Compound & Space group & System & Theory & Remark & Conduction-band effective mass [mₑ] \\
\hline
C12H12S4 & P2_1/c, no. 14 & 6 GPa & rVV10 & doubtful: the cell isn't fully relaxed & 4.54 \\
La2Te2S & R-3m & -3% biaxial strain in the (0001) plane & rev-vdW-DF2 & - & 0.40 \\